Calculated properties

Q: What does HSE06 on r2SCAN geometries give for an In atom (neighbours O at 2.00, 2.04, 2.13 and 2.15 Å; nearest metal Ga at 3.07 Å; 5.13 Å from the defect) at an O vacancy (charge +1; the missing O was bonded to 1 In and 2 Zn; nearest metals Zn at 2.1 Å, Zn at 2.2 Å, In at 2.2 Å, Zn at 3.5 Å and In at 5.0 Å) in amorphous InGaZnO4 with a low mass density of 5.24 g cm⁻³ (remark: a learned potential made the glass; this form is never the stable one in HSE06)?
A: The atomic s spin population ρs in the PAW sphere is 0.004 electrons, the np↑ − np↓ within the atomic PAW sphere is 0.000 electrons and the spin-up minus spin-down d occupation in the atom's PAW sphere is 0.001 electrons.